DFT results

a-InGaZnO (In:Ga:Zn = 1:3:6), Ga atom (bonded to 4 O; 3.57 Å from the defect) at interstitial H (charge -1; as H on metal; nearest metals In at 1.8 Å, Zn at 1.9 Å, Zn at 2.5 Å, Zn at 3.0 Å and Zn at 3.0 Å); r2SCAN meta-GGA (remark: such values missed their lab check; a learned potential made the glass; usually not the lowest form at this charge); C_Q(⁷¹Ga) -13.8 MHz; asymmetry parameter of the nuclear quadrupole interaction 0.52
CHCHN/NiAl(100) (Al-terminated); optB88-vdW//rev-vdW-DF2 (remark: the same calculation in rev-vdW-DF2 missed its lab check); E_f [CH4(g)/NH3(g)/H2(g) reference] 0.78 eV